First-principles data

amorphous In-Ga-Zn oxide (In:Ga:Zn = 1:2:1), O atom (bonded to 1 In, 2 Ga and 1 Zn; to 1 In, 1 Ga and 1 Zn without the defect; 2.60 Å from the defect) at interstitial H (charge -1; as H on metal; nearest metals Ga at 1.6 Å, Ga at 1.8 Å, Ga at 2.8 Å, In at 3.0 Å and Ga at 3.2 Å) by HSE06 on r2SCAN geometries (remark: such values missed their lab check; a learned potential made the glass; usually not the lowest form at this charge) => ¹⁷O quadrupole coupling constant (C_Q) 1.21 MHz
perovskite SrTiO<sub>3</sub> with 6 Sr replaced by Nd and 6 Ti by Al in a supercell of 8 formula units, one quasi-random cell, stress-free, space group Amm2, pseudocubic axes a ≤ b ≤ c by r2SCAN+rVV10 (remark: not checked against measurements) => length of lattice vector a 3.773 Å, b lattice parameter 3.791 Å, c 3.791 Å, volume per f.u. 54.22 Å^3, average bond angle at anions shared by neighboring octahedra 165.3 degrees, max. cell-angle deviation from 90° 0.4 degrees
HfZrO4 (Pc), N on O's site next to Sr on Hf's site, polar orthorhombic phase, Hf and Zr in alternate (001) planes, charge 0, spin 1/2, on the O site with 2 Hf and 1 Zr at a mean 2.11 Å, about C1 symmetry, nucleus: O with 2 Hf at 1.99 to 2.18 Å and 1 Zr at 2.12 Å, 2.72 Å from the atom with the most spin by DD-PBE0 on HSE06 geometries => isotropic ¹⁷O HFCC -6.60 MHz, uniaxial hyperfine constant b of the oxygen-17 nucleus (A∥ = a + 2b) -3.39 MHz, eQV_zz/h at the ¹⁷O nucleus 0.93 MHz, Voronoi atomic spin population ρ 0.019 electrons
SiMe3(NMe2) adsorbed on hydroxylated α-Al2O3(0001), with 5.1 terminal OH and 5.1 bridging OH per nm², intact molecule, surface coverage 0.73 nm^-2 by r2SCAN+rVV10 (remark: a bond of the surface opens) => closest bonding distance of adsorbate N to surface Al 2.11 Å, largest Δr(Si–N) upon adsorption 0.123 Å, largest Δr(C–N) upon adsorption 0.049 Å, largest Δr(Si–C) upon adsorption -0.030 Å
adsorbate-free Ti(0001), reaction NH3 → NH2* + H* (dissociative adsorption), 1.19 nm² slab cell by transition-state theory on rev-vdW-DF2//r2SCAN+rVV10 (remark: r2SCAN+rVV10 missed its lab check on barriers; its electronic state is in doubt; r2SCAN+rVV10's magnetism here may be an artefact) => common logarithm of the rate constant in s⁻¹ for the adsorbed reactant to cross the barrier at 100 °C 8.3, common logarithm of the rate constant in s⁻¹ for the adsorbed reactant to cross the barrier at 200 °C 9.1, common logarithm of the rate constant in s⁻¹ for the adsorbed reactant to cross the barrier at 300 °C 9.6, common logarithm of the rate constant in s⁻¹ for the adsorbed reactant to cross the barrier at 400 °C 10.0
amorphous 1:3:6 indium-gallium-zinc oxide, Ga atom (bonded to 4 O; 2.58 Å from the defect) at an O vacancy holding one H (charge -1; as H on metal; the missing O was bonded to 1 In, 1 Ga and 2 Zn; nearest metals Zn at 1.5 Å, Ga at 1.7 Å, Zn at 2.0 Å, In at 2.6 Å and Ga at 3.5 Å) by r²SCAN (remark: not checked against measurements; a learned potential made the glass; metals trap two of the electrons, and in HSE06 such forms are almost never as stable as charge +1; without the cell's charged background, about 0.2 eV higher per unit of positive charge; with the core hole its sign may differ) => initial-state Ga 1s binding energy relative to the average for gallium in the defect-free film 0.18 eV, defect-induced initial-state shift in the Ga 1s binding energy of the same atom -0.10 eV
the aqueous equilibrium [TeF(OH)3(H2O)] ⇌ [TeOF(OH)2]⁻ + H2O + H⁺ by LC-ωPBE-D3(BJ)/SMD//B3LYP-D4 with no outer waters and a literature proton hydration energy (remark: the same calculation in ωB97M-V/SMD missed its lab check; the method's mean absolute error on like measurements is 4.1 log units) => pKa (25 °C) 7.1
gas-phase reaction Hf(CH<sub>3</sub>O)<sub>4</sub> + PH<sub>3</sub> → Hf(CH<sub>3</sub>O)<sub>3</sub>(PH<sub>2</sub>) + CH<sub>3</sub>OH by ωB97X-D3(BJ) => ΔS<sub>r</sub>(T = 298 K, P = 1 bar) 27.5 J/(mol K), zero-point energy correction to the reaction enthalpy 7.6 kJ mol⁻¹